DFT results

Nb₅Si₂P (Fmmm), Ge atom occupying a Si lattice site (Ge_Si), substitution level 1/8
functional: SOGGA11
remark: doubtful: it includes the strain energy of another functional's geometry
substitution energy E_sub: 0.36 eV

AlN (F-43m), Ag substituting for Al, 1 in 27
functional: PBEsol
substitution energy E_sub: 7.40 eV

Mg₂Ba (P6₃/mmc), Sr atom occupying a Ba lattice site (Sr_Ba), substitution level 1/12
functional: PET-OMat-S (machine-learned potential)
substitution energy E_sub: -0.02 eV

Cu2ZnGeS2Te2 (Fmm2), Bi substituting for Ge, 1 in 4
functional: SevenNet-0 (machine-learned potential)
substitution energy E_sub: 0.17 eV

NbScO₄ (Pnc2), Ta atom occupying a Nb lattice site (Ta_Nb), substitution level 1/8
functional: PET-OMat-S+D3(BJ) (machine-learned potential)
substitution energy E_sub: -1.16 eV

y-Y₂Si₂O₇, Nb atom occupying a Si lattice site (Nb_Si) (site 2 of 2), substitution level 1/8
functional: LDA
remark: doubtful: it includes the strain energy of another functional's geometry
substitution energy E_sub: 2.90 eV

thortveitite-type Sc₂Ge₂O₇ (C2/m), As atom occupying a Ge lattice site (As_Ge), substitution level 1/8
functional: PBEsol
remark: doubtful: two programs disagree under PBEsol
substitution energy E_sub: 2.78 eV

Ti3In (Pm-3m), Au substituting for In, 1 in 8
functional: r2SCAN
substitution energy E_sub: -0.43 eV

PtCaGe (P31m), As atom occupying a Ge lattice site (As_Ge), substitution level 1/9
functional: HSE06
substitution energy E_sub: -0.24 eV

rock-salt SnTe, Hf atom occupying a Sn lattice site (Hf_Sn), substitution level 1/16
functional: MACE-MPA-0 (machine-learned potential)
substitution energy E_sub: -0.33 eV

AlIn₅N₅As (P1), Zn atom occupying an In lattice site (Zn_In) (site 3 of 5), substitution level 1/10
functional: r2SCAN+D3(BJ)
substitution energy E_sub: 0.58 eV

Zn₄Rh₂GeSi (P6̄m2), Pt atom occupying a Rh lattice site (Pt_Rh) (next to 3 Ge and 8 Zn), substitution level 1/8
functional: r2SCAN
substitution energy E_sub: 0.06 eV